| compound | space group | theory | remark | bulk elastic modulus [GPa] | measured |
|---|---|---|---|---|---|
| Al3Co3NbTa2Li3 | Imm2, No. 44 | GGA-PBEsol | - | 161 | - |
| CuInSe2 (copper indium diselenide) | I-42m, No. 121 | PET-MAD-S 1.6 (machine-learned potential) | - | 23 | CuInSe2 (chalcopyrite, I-42d): bulk modulus 48 GPa |
| Cu3VSTe3 | R3m | r2SCAN meta-GGA | - | 38 | - |
| AuK2Br4 | P4/mmm, No. 123 | PET-OMAD-S (machine-learned potential) | - | 13 | - |
| Na3KH4 | Pm-3m, No. 221 | DFT-LDA | - | 24 | - |
| AlPtTcTi | F-43m, No. 216 | DFT-LDA | - | 238 | - |
| Sc2Fe3Al | P63/mmc | PET-OMat-S (machine-learned potential) | - | 92 | - |
| marcasite iron disulfide | - | r2SCAN meta-GGA | - | 155 | bulk modulus 146.5 GPa (marcasite, 298 K, DAC XRD compression) |
| YK3Cl6 | R-3, No. 148 | PET-MAD-S 1.6+D3(BJ) (machine-learned potential) | - | 17 | - |
| Pt4Cu | I4/m | r2SCAN meta-GGA | - | 249 | - |
| GaIn3TeSe3 | Pm, No. 6 | PET-OMat-S+D3(BJ) (machine-learned potential) | - | 27 | - |
| In2Rh3S2 | R-3m, No. 166 | GGA-PBEsol | - | 116 | - |
| Y6Rh2Al5InGe4 | Amm2 | PET-OMAD-S (machine-learned potential) | - | 90 | - |
| Pd8As2P | C2/m, No. 12 | GGA-PBEsol | - | 173 | - |
| ZrLaSbO6 | P312, No. 149 | MACE-MPA-0 (machine-learned potential) | - | 120 | - |
| SnIrSc | P-62m, No. 189 | PET-MAD-S 1.6 (machine-learned potential) | - | 126 | - |
| Pt3Co15Mo3Nb2Ta | P1, No. 1 | PET-OMat-S (machine-learned potential) | - | 228 | - |
| ZrSnGeSiO8 | Pm | GGA-PBEsol | - | 227 | - |
| AlGaPdRu | F-43m, No. 216 | GGA-PBEsol | - | 199 | - |
| Zn5CuAg4 | P4/mmm, No. 123 | PET-MAD-S 1.6 (machine-learned potential) | - | 94 | - |
| CrMo2Nb3N6 | C2/m, No. 12 | PET-OMat-S (machine-learned potential) | not the ground state | 285 | - |
| Y2C3N6 | C2/m | MACE-MPA-0 (machine-learned potential) | - | 113 | - |
| Ni3Ru3CuMo | Pmm2, No. 25 | r2SCAN meta-GGA | - | 247 | - |
| NiCs2Cl5 | I4mm, No. 107 | SevenNet-l3i5+D3(BJ) (machine-learned potential) | - | 12 | - |